Calculated properties

| formula | space group | method | calculated minimum direct energy gap [eV] |
|---|---|---|---|
| trigonal Al3As2P | P3m1 | DFT-r2SCAN | 2.747 |
| orthorhombic TaNbO5 | Pmn2_1 | DFT-PBEsol | 2.717 |